Simulation summary

At the r2SCAN+D4 level, the (110) surface of ZnSiSb2 (space group I-42d) (8.5 Å film) shows a valence band maximum below the vacuum level of 4.81 eV. At the r²SCAN level, a neutral oxygen vacancy defect (site 5 of 5) in K2N2O5 (space group P1) (supercell of 54 atoms) shows a theoretical largest gap near E_F of 1.732 eV and a theoretical energy separation between the highest filled and lowest empty states of 1.035 eV. According to HSE, a substitutional bromine impurity at the oxygen site (site 2 of 4) in EuRbS2O8 (space group C2/c) (1/32 substitution) (remark: doubtful) has a theoretical largest gap near E_F of 2.838 eV. According to SevenNet-0 (machine-learned potential), LaSbP2 (space group Cm) has a mean atomic volume of 24.7 Å³/atom. According to PBEsol+DMFT, the RhFeSrAs2(100) surface (space group I-4m2) (film thickness 7.9 Å) has a highest long-lived on-site d-electron moment in the paramagnetic (PM) phase of 2.098 μB and a largest unscreened (instantaneous) d-shell local moment of 2.417 μB. At the r2SCAN+D3(BJ)-ATM level, the double perovskite ScCa2SbO6(010) surface (film thickness 8.5 Å) shows a valence band maximum below the vacuum level of 6.41 eV. According to vdW-DF3-opt2, the (100) surface of ScCoBN (space group P4/nmm) (9.9 Å film) has a WF of 4.33 eV. At the r²SCAN level, Rb2Cs2OBr2 (space group I4/mmm) shows an a-axis length of 5.515 Å and a unit-cell parameter c of 17.98 Å. According to HSE, a (100)-oriented surface of calcium peroxide (CaO2) (space group Pna2_1) (film thickness 3.5 Å) has a surface formation energy of 0.89 J m⁻². According to PET-MAD-S 1.6 (machine-learned potential), the InRu4Sc5(110) surface (space group P4/mmm) (film thickness 4.5 Å) has a surface formation energy of 1.81 J m⁻². At the PET-OMat-S (machine-learned potential) level, the RhTi2Si2(100) surface (space group C2/m) (film thickness 8.6 Å) shows a surface formation energy of 1.99 J m⁻². According to MACE-MPA-0+D3(BJ) (machine-learned potential), Bi substituting for Hf in Sr2HfPtO6 (space group C2/m) (1 in 4) has a substitution energy E_sub of 8.21 eV. At the r2SCAN+SOC level, a neutral rhodium vacancy defect in In3Rh2La3 (space group P-1) (supercell of 32 atoms) shows an electronic DOS in a window of about ±0.4 eV centered on the Fermi energy of 0.574 states/eV per atom. According to PBEsol+DMFT, Sb substituting for P (site 2 of 2) in NaLiFe2P2 (space group P4mm) (1 in 8) has a highest long-lived on-site d-electron moment in the paramagnetic (PM) phase of 0.274 μB and a largest unscreened (instantaneous) d-shell local moment of 1.726 μB. According to r²SCAN, a substitutional tantalum impurity at the vanadium site in VMgO3 (space group Cmcm) (1/6 substitution) (remark: doubtful) has a net magnetic moment of the simulation cell (spin only) of 6 μB. At the HISS+SOC level, the SnIn2Rh2(100) surface (space group P4/mbm) (film thickness 3.5 Å) shows a theoretical electronic band gap of 0.00 eV.